Mg4IrPtAl2 (space group P-6m2), +2% biaxial strain in the (0001) plane / DFT-r2SCAN / ε⊥ (normal to the (0001) plane) -1.877 %
In3NP2 (space group P3m1, #156), +1.6% isotropic strain within the (0001) plane / DFT-r2SCAN / ε⊥ (normal to the (0001) plane) -0.918 %
C5MoSi3W (space group R3m, #160), -1.5% isotropic strain within the (0001) plane / DFT-r2SCAN / ε⊥ (normal to the (0001) plane) 0.693 %
AcBiCd2O6 (space group R3, #146), -1.2% isotropic strain within the (0001) plane / DFT-HSE06 / ε⊥ (normal to the (0001) plane) 1.380 %
IrO6Ru2 (space group P-3m1, #164), +0.8% isotropic strain within the (0001) plane / DFT-r2SCAN / ε⊥ (normal to the (0001) plane) -0.723 %
PtS8Ti3 (space group R-3m, #166), +1.5% isotropic strain within the (0001) plane / HSE06+D3 / ε⊥ (normal to the (0001) plane) -0.798 %
HgZn3S2Se2 (space group R3m), +1% biaxial strain in the (0001) plane / DFT-HSE06 / ε⊥ (normal to the (0001) plane) -0.629 %
Ba5Ga5Sn (space group P-6m2), +1.2% biaxial strain in the (0001) plane / DFT-r2SCAN / ε⊥ (normal to the (0001) plane) -0.636 %
CdHg3Te7Zn3 (space group R3m, #160), +2.4% isotropic strain within the (0001) plane / DFT-r2SCAN / ε⊥ (normal to the (0001) plane) -1.622 %
N4Ta2VW (space group P3m1, #156), -3.6% isotropic strain within the (0001) plane / DFT-r2SCAN / ε⊥ (normal to the (0001) plane) 1.627 %
CoGaNi2O6 (space group R3, #146), +1% isotropic strain within the (0001) plane / DFT-r2SCAN / ε⊥ (normal to the (0001) plane) -0.910 %
Pb4S2Se3Sn (space group R-3m, #166), -2% isotropic strain within the (0001) plane / DFT-r2SCAN / ε⊥ (normal to the (0001) plane) 2.045 %
C4SiTa2W (space group P3m1, #156), +0.75% isotropic strain within the (0001) plane / DFT-r2SCAN / ε⊥ (normal to the (0001) plane) -0.636 %
In6AlP5Sb2 (space group R3m), -2.4% biaxial strain in the (0001) plane / DFT-r2SCAN / ε⊥ (normal to the (0001) plane) 1.382 %
CaO6PPd (space group P312, #149), -1.2% isotropic strain within the (0001) plane / DFT-r2SCAN / ε⊥ (normal to the (0001) plane) 1.208 %
SSc2Te2 (space group R-3m, #166), +0.8% isotropic strain within the (0001) plane / r2SCAN+rVV10 / ε⊥ (normal to the (0001) plane) -0.396 %
HfS4Se6Sn4 (space group P3m1, #156), +2% isotropic strain within the (0001) plane / r2SCAN+D3(BJ) / ε⊥ (normal to the (0001) plane) -1.555 %
ordered Hf0.25Zr0.75S0.25Te1.75 (space group P3m1, #156), -1.6% isotropic strain within the (0001) plane / r2SCAN+D3(BJ) / ε⊥ (normal to the (0001) plane) 0.842 %
BaO6RhSc (space group P-31c, #163), -2% isotropic strain within the (0001) plane / DFT-r2SCAN / ε⊥ (normal to the (0001) plane) 2.570 %
ordered Na0.5Li0.5ScS2 (space group P3m1, #156), -4.5% isotropic strain within the (0001) plane / DFT-HSE06 / ε⊥ (normal to the (0001) plane) 2.100 %
CoNi3 (space group P63/mmc, #194), -1.2% isotropic strain within the (0001) plane / DFT-PBEsol / ε⊥ (normal to the (0001) plane) 0.803 %
21H-SiC (space group P3m1), -1% biaxial strain in the (0001) plane / DFT-HSE06 / ε⊥ (normal to the (0001) plane) 0.207 %
CoPt (space group P-3m1), +0.5% biaxial strain in the (0001) plane / DFT-PBEsol / ε⊥ (normal to the (0001) plane) -0.388 %
HgCdSTe (space group R3m), +1% biaxial strain in the (0001) plane / DFT-r2SCAN / ε⊥ (normal to the (0001) plane) -0.800 %